SnSi5C6 (R3, #146), uniaxial [0001] strain of -1% by PET-OMAD-S (machine-learned potential) -> volume per atom 11 Å^3/atom
Fe2NiB (I-4, #82), uniaxial [001] strain of +1% by r2SCAN meta-GGA -> N(E) within ~0.4 eV of E_F 0.640 states/eV per atom, spin polarisation in the vicinity of the Fermi level -50.57 %, largest on-site spin moment 2.757 μB, ΔE vs. the undeformed cell 0.899 meV/atom, uniaxial stress σ (positive in tension) 2.844 GPa
Rb2NbVS4 (P-6m2, #187) by SevenNet-0 (machine-learned potential) -> volume per atom 21 Å^3/atom
AlInB8P6Sb4 (Pm, #6), uniaxial [010] strain of +2% by DFT (PBEsol) -> ΔE vs. the undeformed cell 3.656 meV/atom, uniaxial stress σ (positive in tension) 3.744 GPa
Hf6Bi2P (P-62m) by MACE-MPA-0 (machine-learned potential) -> lowest optical phonon frequency at Γ (imaginary shown as negative) 63.60 cm^-1
TaNbCo4Al2 (P4/mmm, #123) by SevenNet-l3i5 (machine-learned potential) -> lowest optical phonon frequency at Γ (imaginary shown as negative) -42.71 cm^-1
NbTa3C2 (C2/m, #12), under biaxial strain of +3% in the (001) plane by DFT (PBEsol) -> N(E) within ~0.4 eV of E_F 0.321 states/eV per atom, ΔE vs. the undeformed cell 36.12 meV/atom, mean in-plane stress (negative in compression) 13.66 GPa
ReRuFeAl (F-43m, #216), using the MnRuFeAl cell parameters by DFT-LDA -> magnetization M 0.3 Bohr magnetons per atom
BaZrPb2O6 (P4mm, #99) by MACE-MPA-0 (machine-learned potential) -> formation energy -2.2 eV atom⁻¹
MnZn (P4/mmm, #123), using the MnAl cell parameters by DFT (PBEsol) -> single-crystal elastic constant C12 55.68 GPa, single-crystal elastic constant C13 113.3 GPa, single-crystal elastic constant C33 136.8 GPa, single-crystal elastic constant C44 117.7 GPa, largest on-site spin moment 2.868 μB, Poisson's ratio (Voigt–Reuss–Hill average) 0.306 [observed: unstrained Mn0.50Zn0.50 (alloy, β1, CsCl type, Pm-3m): ordered moment = 3.4 μB (for Mn, canted, total Mn moment, neutron diffraction)]
C3Te8 (P-1, #2), at 1 GPa by rVV10 -> volume per atom 29 Å^3/atom
β-tridymite SiO2 (P63/mmc), +0.75% shear strain between [11-20] and [0001] by PBEsol+D3 -> ΔE vs. the undeformed cell 0.128 meV/atom, shearing stress 0.317 GPa